Computed values

low quartz (SiO$_{2}$), Cu–Ge defect pair (Cu$_{\mathrm{i}}$–Ge$_{\mathrm{Si}}$), charge 0, spin 1/2, about C1 symmetry, nucleus: Cu with 2 O at 1.93 to 1.98 Å and 1 Ge at 2.33 Å, part of the defect and with the most spin by PBEsol on HSE06 geometries (remark: transition-metal guests' couplings missed their lab check; this charge is never the stable one; the orbital term is left out, and may be large) → axial ⁶³Cu hyperfine coupling b (A∥ = a + 2b) -89.0 MHz
monoclinic HfO2 [P21/c], Si on Hf's site next to interstitial Cu, charge 0, spin 1/2, about C1 symmetry, nucleus: Cu with 5 O at 2.02 to 2.23 Å, 1 Si at 2.16 Å and 2 Hf at 2.71 to 2.81 Å, part of the defect and with the most spin by hybrid DFT (HSE06) (remark: transition-metal guests' couplings missed their lab check; the orbital term is left out, and may be large) → axial ⁶³Cu hyperfine coupling b (A∥ = a + 2b) 172 MHz